crystal	case	theory	remark	stable charge state at the VBM of 4H-SiC [e]	equilibrium defect charge with EF aligned to the bottom of the conduction band of 4H-SiC [e]
substitutional silicon on the carbon site in the vicinity of the polar-face 4H-SiC/SiO2 interface	4H-SiC(000-1) C face against SiO2, interface 2, 3.0 Å into the 4H-SiC, 4 Si nearest neighbours	r2SCAN meta-GGA	one site in one model; shallow levels aren't counted	1	0.00